Simulation summary

HSE06 hybrid DFT predicts that Mg1 O4 Te1(001) (P2/c, #13) (O termination above O and MgTe, from the bulk band edges) has an ionization potential of 8.87 eV.